First-principles data

formula, symmetry, case, method, remark, result
solid Ta(C9H20N3)(NMe2)4 (C9H20N3 has SMILES CCN=C([N-]C(C)(C)C)N(C)C), -, "molecular crystal, space group P21/c, Z = 4 in the primitive cell", rev-vdW-DF2, -, D_calc 1.523 g/cm3; unit-cell length along the unique axis 14.410 angstrom; lowest Γ-point optical phonon wavenumber 18 cm^-1
tetragonal P42/nmc Hf₀.₅Zr₀.₅O₂ with Ti substituting 6.25% of the cations, -, "lattice-matched to the polar phase's (111) plane under +2% biaxial strain, own minimum-energy orientation, cation disorder from a single Hf₁₅Zr₁₅Ti₂O₆₄ SQS", r²SCAN+rVV10, "the tetragonal cell is distorted, and is tetragonal only on average", density (ρ) 7.959 g/cm3; effective infrared-active mode frequency 209 cm^-1
solid In2(C5H9O2)2(Et)4 (C5H9O2 has SMILES [O-]CC1CCCO1), -, "molecular crystal, space group P21/c, 4 formula units per primitive cell, hypothetical packing copied from the Al analogue", rev-vdW-DF2, -, D_calc 1.582 g/cm3; unit-cell length along the unique axis 8.120 angstrom
solid Ga(C13H20N2O2)Cl (C13H20N2O2 has SMILES CC([O-])=CC(C)=NCCCN=C(C)C=C(C)[O-]), -, "molecular crystal, space group P-1, 2 formula units per primitive cell", rev-vdW-DF2, -, D_calc 1.576 g/cm3
wurtzite AlN with Y on 33.3% of the cation sites, -, "(0001) film at 0% biaxial strain, one quasi-random Al32Y16N48 cell", r²SCAN+rVV10, -, "density (ρ) 4.085 g/cm3; effective polar phonon frequency normal to the c axis 541 cm^-1; ω_eff,∥ of the polar phonons (∥ c) 440 cm^-1"
wurtzite AlN with Ca on 16.7% of the cation sites and Hf on 16.7% of the cation sites, -, "stress-free, one quasi-random Al32Ca8Hf8N48 cell", r²SCAN+rVV10, -, "density (ρ) 4.693 g/cm3; effective polar phonon frequency normal to the c axis 564 cm^-1; ω_eff,∥ of the polar phonons (∥ c) 471 cm^-1"
solid Sc(C5HMe4)2(BH4) (C5HMe4 has SMILES Cc1c(C)c(C)[cH-]c1C), -, "molecular crystal, space group P21/c, Z = 4 in the primitive cell", rev-vdW-DF2, -, D_calc 1.184 g/cm3; unit-cell length along the unique axis 11.112 angstrom
polar o-ZrO₂ with 3.12% of the cations replaced by Ba and 1.56% of the O sites left vacant as compensation, -, "film orientation (111), +3% biaxial strain, Zr₃₁BaO₆₃ simulation cell, one quasi-random structure", r²SCAN+rVV10, -, density (ρ) 5.830 g/cm3; effective infrared-active mode frequency 262 cm^-1
monoclinic (P21/c) ZrO2 with Y on 3.12% of the cation sites and Nb on 3.12% of the cation sites, -, "stress-free, one quasi-random Zr30YNbO64 cell", r²SCAN+rVV10, -, density (ρ) 5.835 g/cm3; effective infrared-active mode frequency 345 cm^-1
Ni₃Si, Pm3̄m, "randomly placed Ni vacancies, 8% of Ni sites, equivalent to 5.8 per 100 total lattice sites", PBEsol, -, D_calc 7.80 g/cm3; volume change relative to the perfect crystal with the same number of lattice sites (uncertainty at least 0.5 percentage points) -1.9 %
wurtzite AlN alloyed with In at 16.7% of the cation sites, -, "film orientation (0001), -2% biaxial strain, Al₄₀In₈N₄₈ simulation cell, one quasi-random structure", r²SCAN+rVV10, -, "density (ρ) 4.279 g/cm3; effective polar phonon frequency normal to the c axis 661 cm^-1; ω_eff,∥ of the polar phonons (∥ c) 610 cm^-1"
t-HfO₂:Zn (P42/nmc) with 9.38% Zn on the cation sublattice and 4.69% charge-compensating V_O on the O sublattice, -, "unstressed, disorder represented by a single Hf₂₉Zn₃O₆₁ quasirandom cell", r²SCAN+rVV10, "the tetragonal cell is distorted, and is tetragonal only on average", density (ρ) 10.067 g/cm3; effective infrared-active mode frequency 277 cm^-1
"tetragonal (P42/nmc) Hf0.5Zr0.5O2 with Mg on 3.12% of the cation sites, compensating vacancies on 1.56% of the O sites and uncompensated vacancies on 3.12% of the O sites", -, "stress-free, one quasi-random Zr16Hf15MgO61 cell", r²SCAN+rVV10, "the tetragonal cell is distorted, and is tetragonal only on average", density (ρ) 8.034 g/cm3
noncentrosymmetric orthorhombic Pca2₁ polymorph of ZrO₂, -, "(111) growth plane, 0% biaxial strain", r²SCAN+rVV10, -, density (ρ) 6.037 g/cm3; effective infrared-active mode frequency 307 cm^-1
Ti-doped polar orthorhombic ZrO₂ (Pca2₁) with Ti on 9.38% of cation sites, -, "unstressed, disorder represented by a single Zr₂₉Ti₃O₆₄ quasirandom cell", r²SCAN+rVV10, -, density (ρ) 5.889 g/cm3; effective infrared-active mode frequency 287 cm^-1
Sn-doped polar orthorhombic HfO₂ (Pca2₁) with Sn on 18.8% of cation sites, -, "unstressed, disorder represented by a single Hf₂₆Sn₆O₆₄ quasirandom cell", r²SCAN+rVV10, -, density (ρ) 9.956 g/cm3; effective infrared-active mode frequency 299 cm^-1
tetragonal P42/nmc ZrO₂ with Ge substituting 6.25% of the cations, -, "lattice-matched to the polar phase's (111) plane under +2% biaxial strain, own minimum-energy orientation, cation disorder from a single Zr₃₀Ge₂O₆₄ SQS", r²SCAN+rVV10, "the tetragonal cell is distorted, and is tetragonal only on average", density (ρ) 5.934 g/cm3; effective infrared-active mode frequency 241 cm^-1
wurtzite GaN alloyed with In at 33.3% of the cation sites, -, "film orientation (0001), -1% biaxial strain, Ga₃₂In₁₆N₄₈ simulation cell, one quasi-random structure", r²SCAN+rVV10, -, "density (ρ) 6.612 g/cm3; effective polar phonon frequency normal to the c axis 529 cm^-1; ω_eff,∥ of the polar phonons (∥ c) 505 cm^-1"
"Cu₅₀Zr₅₀, amorphous phase", -, NM calculation, RPBE on rescaled r²SCAN cells, not checked against measurements; a learned potential made the glass, mass per unit volume 7.07 g/cm3
t-Hf₀.₅Zr₀.₅O₂:Sc (P42/nmc) with 18.8% Sc on the cation sublattice and 4.69% charge-compensating V_O on the O sublattice, -, "unstressed, disorder represented by a single Hf₁₃Zr₁₃Sc₆O₆₁ quasirandom cell", r²SCAN+rVV10, "the tetragonal cell is distorted, and is tetragonal only on average; nearer to cubic than to tetragonal", density (ρ) 7.522 g/cm3; effective infrared-active mode frequency 259 cm^-1
wurtzite ZnO alloyed with Be at 33.3% of the cation sites, -, "unstressed, disorder represented by a single Zn₃₂Be₁₆O₄₈ quasirandom cell", r²SCAN+rVV10, -, "density (ρ) 5.262 g/cm3; effective polar phonon frequency normal to the c axis 459 cm^-1; ω_eff,∥ of the polar phonons (∥ c) 437 cm^-1"
tetragonal (P42/nmc) Hf0.5Zr0.5O2 with Ca on 9.38% of the cation sites and compensating vacancies on 4.69% of the O sites, -, "stress-free, one quasi-random Zr15Hf14Ca3O61 cell", r²SCAN+rVV10, "the tetragonal cell is distorted, and is tetragonal only on average; nearer to cubic than to tetragonal", density (ρ) 7.687 g/cm3; effective infrared-active mode frequency 281 cm^-1
wurtzite Al₀.₈₃Sc₀.₁₇N alloyed with In at 12.5% of the cation sites, -, "unstressed, disorder represented by a single Al₃₄Sc₈In₆N₄₈ quasirandom cell", r²SCAN+rVV10, -, "density (ρ) 3.962 g/cm3; effective polar phonon frequency normal to the c axis 610 cm^-1; ω_eff,∥ of the polar phonons (∥ c) 533 cm^-1"
Cu, Fm-3m, "randomly placed interstitial H atoms, 12.0 per 100 lattice sites", PBEsol, -, D_calc 9.10 g/cm3; volume change relative to the perfect crystal with the same number of lattice sites (uncertainty at least 0.5 percentage points) 3.2 %